r²SCAN+rVV10 run on orthorhombic ScBr2F (Immm), temperature: 300 finished: c-axis lattice thermal conductivity at 300 K from the Boltzmann transport equation with r2SCAN = 0.88 W m⁻¹ K⁻¹
r2SCAN meta-GGA run on orthorhombic Hf2ZrO6 (Imma), temperature: 300 finished: c-axis lattice thermal conductivity at 300 K from the Boltzmann transport equation with r2SCAN = 5.58 W m⁻¹ K⁻¹
r2SCAN meta-GGA run on Mg3Ta6O11 (P-3m1), temperature: 300 finished: c-axis lattice thermal conductivity at 300 K from the Boltzmann transport equation with r2SCAN = 14.10 W m⁻¹ K⁻¹
r2SCAN meta-GGA run on LiCu6In3Hf2O12 (P-31m), temperature: 300, grain: 50 finished: c-axis lattice thermal conductivity at 300 K from the Boltzmann transport equation with r2SCAN = 2.22 W m⁻¹ K⁻¹
r²SCAN+rVV10 run on NaBeP (P-6m2), temperature: 300 finished: c-axis lattice thermal conductivity at 300 K from the Boltzmann transport equation with r2SCAN = 6.22 W m⁻¹ K⁻¹
r2SCAN meta-GGA run on tetragonal CdGa2GeAs4 (I-42m), temperature: 300 finished: c-axis lattice thermal conductivity at 300 K from the Boltzmann transport equation with r2SCAN = 12.70 W m⁻¹ K⁻¹
r2SCAN meta-GGA run on rhombohedral LaPaO4 (R-3m), temperature: 300 finished: c-axis lattice thermal conductivity at 300 K from the Boltzmann transport equation with r2SCAN = 9.67 W m⁻¹ K⁻¹
r2SCAN meta-GGA run on cristobalite-type BAsO4, temperature: 300, grain: 20 finished: c-axis lattice thermal conductivity at 300 K from the Boltzmann transport equation with r2SCAN = 37.35 W m⁻¹ K⁻¹
r2SCAN meta-GGA run on cubic K8Ni3H12Br2 (Pm-3m), temperature: 300 finished: c-axis lattice thermal conductivity at 300 K from the Boltzmann transport equation with r2SCAN = 1.23 W m⁻¹ K⁻¹
r²SCAN+rVV10 run on tetragonal ZnBeSe2 (I-42d), temperature: 300 finished: c-axis lattice thermal conductivity at 300 K from the Boltzmann transport equation with r2SCAN = 18.19 W m⁻¹ K⁻¹
r²SCAN+rVV10 run on monoclinic KTlGa2Te3 (P2/m), temperature: 300 finished: c-axis lattice thermal conductivity at 300 K from the Boltzmann transport equation with r2SCAN = 0.37 W m⁻¹ K⁻¹
r2SCAN meta-GGA run on rhombohedral ZnAl4P4S (R3m), temperature: 300, grain: 20 finished: c-axis lattice thermal conductivity at 300 K from the Boltzmann transport equation with r2SCAN = 13.14 W m⁻¹ K⁻¹
r2SCAN meta-GGA run on hexagonal BSb (P63mc), temperature: 300 finished: c-axis lattice thermal conductivity at 300 K from the Boltzmann transport equation with r2SCAN = 286.08 W m⁻¹ K⁻¹
r2SCAN meta-GGA run on rhombohedral GaAlN2 (R3m), temperature: 300, grain: 20 finished: c-axis lattice thermal conductivity at 300 K from the Boltzmann transport equation with r2SCAN = 122.25 W m⁻¹ K⁻¹
r2SCAN meta-GGA run on cubic Mg2FeH6 (Fm-3m), temperature: 300 finished: c-axis lattice thermal conductivity at 300 K from the Boltzmann transport equation with r2SCAN = 7.46 W m⁻¹ K⁻¹
r²SCAN+rVV10 run on Na2InAlGe4 (Cc), temperature: 300 finished: c-axis lattice thermal conductivity at 300 K from the Boltzmann transport equation with r2SCAN = 0.95 W m⁻¹ K⁻¹
r²SCAN+rVV10 run on GaAl4As5 (P3m1), temperature: 300, grain: 1000 finished: c-axis lattice thermal conductivity at 300 K from the Boltzmann transport equation with r2SCAN = 29.22 W m⁻¹ K⁻¹
r2SCAN meta-GGA run on monoclinic K5AlO4 (P21/c), temperature: 300 finished: c-axis lattice thermal conductivity at 300 K from the Boltzmann transport equation with r2SCAN = 1.06 W m⁻¹ K⁻¹
r2SCAN meta-GGA run on tetragonal Cs2SnGe (I-4c2), temperature: 300 finished: c-axis lattice thermal conductivity at 300 K from the Boltzmann transport equation with r2SCAN = 0.18 W m⁻¹ K⁻¹
r2SCAN meta-GGA run on trigonal MgGeTeO6 (P312), temperature: 300 finished: c-axis lattice thermal conductivity at 300 K from the Boltzmann transport equation with r2SCAN = 7.06 W m⁻¹ K⁻¹
r2SCAN meta-GGA run on trigonal LaMgIO6 (P-31c), temperature: 300 finished: c-axis lattice thermal conductivity at 300 K from the Boltzmann transport equation with r2SCAN = 4.77 W m⁻¹ K⁻¹
r2SCAN meta-GGA run on BaIn4Se7 (Pc), temperature: 300 finished: c-axis lattice thermal conductivity at 300 K from the Boltzmann transport equation with r2SCAN = 0.33 W m⁻¹ K⁻¹
r2SCAN meta-GGA run on 4H-ZnS, temperature: 300 finished: c-axis lattice thermal conductivity at 300 K from the Boltzmann transport equation with r2SCAN = 30.08 W m⁻¹ K⁻¹; vs lab value: ZnS (cubic, F-43m): thermal conductivity = 0.27 W/(cm K), or 27 W/(m K) (300 K)
r²SCAN+rVV10 run on chalcopyrite BeGeAs2, temperature: 300, grain: 20 finished: c-axis lattice thermal conductivity at 300 K from the Boltzmann transport equation with r2SCAN = 45.87 W m⁻¹ K⁻¹
r2SCAN meta-GGA run on Be2AuAlO4 (P-3m1), temperature: 300 finished: c-axis lattice thermal conductivity at 300 K from the Boltzmann transport equation with r2SCAN = 19.25 W m⁻¹ K⁻¹
r2SCAN meta-GGA run on hexagonal KIrO2 (P63/mmc), temperature: 300 finished: c-axis lattice thermal conductivity at 300 K from the Boltzmann transport equation with r2SCAN = 5.78 W m⁻¹ K⁻¹
r2SCAN meta-GGA run on RaSrCu4O8 (Cmmm), temperature: 300 finished: c-axis lattice thermal conductivity at 300 K from the Boltzmann transport equation with r2SCAN = 2.51 W m⁻¹ K⁻¹
r2SCAN meta-GGA run on MgSc2S4 (Fd-3m), temperature: 300 finished: c-axis lattice thermal conductivity at 300 K from the Boltzmann transport equation with r2SCAN = 10.31 W m⁻¹ K⁻¹
r2SCAN meta-GGA run on ZnInGaGeN4 (I-4), temperature: 300 finished: c-axis lattice thermal conductivity at 300 K from the Boltzmann transport equation with r2SCAN = 50.79 W m⁻¹ K⁻¹
r2SCAN meta-GGA run on tetragonal Ga2SiS (I-42d), temperature: 300 finished: c-axis lattice thermal conductivity at 300 K from the Boltzmann transport equation with r2SCAN = 13.84 W m⁻¹ K⁻¹
r2SCAN meta-GGA run on antiferroelectric Pb2MgWO6, temperature: 300 finished: c-axis lattice thermal conductivity at 300 K from the Boltzmann transport equation with r2SCAN = 1.14 W m⁻¹ K⁻¹
r2SCAN meta-GGA run on Ge3P4 (Pnma), temperature: 300 finished: c-axis lattice thermal conductivity at 300 K from the Boltzmann transport equation with r2SCAN = 47.25 W m⁻¹ K⁻¹